Calculated properties

We ran ωB97X-D3(BJ) on gaseous Ni(PF3)⁻ (doublet, anion of: (trifluorophosphine)nickel) and found that its distance between Ni and P is 1.938 Å.
We ran PBE0-D3(BJ) on gaseous Ni(PF3)4 and found that its d_Ni-P (central atom-ligand bond) is 2.074 Å, its partial charge on the central Ni from IAO population analysis is 0.19 e and its q(Ni) of the central atom from Bader analysis is -0.09 e.